Crystal	Space group	System	Functional	Lowest q = 0 optical phonon frequency ν_opt (minus sign if imaginary) [cm^-1]
IrPd2NiGe4	Pm	-	MACE-MPA-0 (machine-learned potential)	75.00
MgGeN2	R3m	under biaxial strain of +1.5% in the (0001) plane	PET-OMat-S (machine-learned potential)	160.0
3R-InSe	-	+1% strain applied along the [0001] axis	optB88-vdW	43.34
cubic fluorite SnO2	-	keeping the ZrO2 lattice	PET-OMat-S (machine-learned potential)	300.6